First-principles data

Q: What does LAK on r²SCAN geometries give for an O atom (bonded to 2 In and 2 Ga; 3.05 Å from the defect) at an O vacancy (charge 0; the missing O was bonded to 1 In and 2 Ga; nearest metals Ga at 1.6 Å, In at 1.7 Å, Ga at 2.4 Å, Zn at 2.6 Å and In at 3.4 Å) in amorphous oxide with a metal composition of In:Ga:Zn = 3:1:1 (remark: such values missed their lab check; a learned potential made the glass)?
A: The quadrupole coupling C_Q of ¹⁷O is 2.34 MHz.